DFT results

Calculations on As substituting for Si at the Σ11 (113)[1-10] symmetric tilt grain boundary in fluorite NiSi2 (substituting on the most compressed Si site, one solute atom per 0.72 nm²) with DFT-r2SCAN (remark: not checked against measurements) yield a segregation energy from a substitutional site in bulk NiSi2 (negative if bound) of 0.12 eV.